DFT results

crystal  space group  case  method  density of states within about 0.2 eV of the Fermi level [states/eV per atom]
rhombohedral SnSi4Ge5  R3m  -2% (0001) biaxial strain  AM05  0.084